Simulation summary

DFT (LDA) gives a slab model of the (100) surface of NiAl₂ (thickness ≈ 13 Å, indexed as {111} in the underlying cubic cell) (remark: doubtful) a mean density of states in a window of roughly ±0.2 eV centred on EF of 0.550 states/eV per atom.

r²SCAN+SOC gives the (110) face of La₃Pd (Cmcm) (thickness t = 7.3 Å) a surface energy γ of 0.95 J m-2.

MVS gives Ir substituting for Hf in Co2HfSi2 (I4/mmm) (20% Ir) a mean density of states in a window of roughly ±0.4 eV centred on EF of 0.576 states/eV per atom.

BEEF-vdW gives Y₈P₃S₄ (C2/m) a mean density of states in a window of roughly ±0.4 eV centred on EF of 0.376 states/eV per atom.

hybrid DFT (HSE06) predicts that a neutral C interstitial in Ti₅Ru₆Al (Immm) (relative to the pure elements, supercell of 24 atoms) (remark: doubtful: it includes the strain energy of another functional's geometry) has a defect formation energy of 2.13 eV.

DFT (PBEsol) gives a neutral vacancy on the Mg sublattice (next to 3 Rh) in Ba₄Mg₂RhCu (P6̄m2) (relative to the pure elements, supercell of 32 atoms) (remark: doubtful) a defect formation energy of 0.78 eV.

PET-MAD-S 1.6 (machine-learned potential) gives a neutral vacancy on the Rh sublattice in Rh₂Cu₅ (P1̄) (in the copper-rich limit, using a cell of 28 atoms) a defect formation energy of 1.30 eV.

r²SCAN+D3(BJ) gives a sheet of PtInF6 (C2/m) (1 layer) (remark: doubtful: the average over energy may be far from the value at the Fermi level itself, and can even change the other way) a mean density of states in a window of roughly ±0.2 eV centred on EF of 0.644 states/eV per atom.

DFT (r2SCAN) gives Sn₃ZnO₄ (Amm2) a CBM effective mass of 0.52 m0.

WC predicts that Cl substituting for O (site 1 of 2) in LiBC2O4F2 (Cmcm) (1 in 16) has a total spin magnetic moment of the cell of 1 Bohr magnetons and a largest atomic spin magnetic moment of 0.405 Bohr magnetons.

DFT (r2SCAN) gives a neutral Cu vacancy in CuZnBi (F-43m) (24-atom cell, from the pure elements) (remark: doubtful) a defect formation energy of -0.18 eV.

DFT (PBEsol) predicts that Rb₂ZrBr₅Cl (I4mm) has a CBM effective mass of 1.35 m0.